HISS gives As substituting for Hf (AsHf) in monoclinic HfO$_{2}$ (P2$_{1}$/c) (net magnetization 1 μB (q = -4), 0 μB (q = -5)) (remark: it has rearranged away from the named sites; one charge is never the lowest (negative U); an unsure charge correction; such values missed their lab check) a vertical photoluminescence energy for electron capture at charge -4 of 0.38 eV and a vertical photoionization energy for electron emission from charge state -5 of 2.23 eV.